Computed values

compound & symmetry & method & result \\
\hline
spinel ZnSc$_2$O$_4$ & - & MACE-MPA-0 (machine-learned potential) & lowest zone-center optical phonon frequency (negative if imaginary) 109.2 cm-1 \\
TiLaNSe$_2$ & I2$_1$2$_1$2$_1$ & MACE-MPA-0 (machine-learned potential) & formation energy per atom -1.45 eV atom⁻¹ \\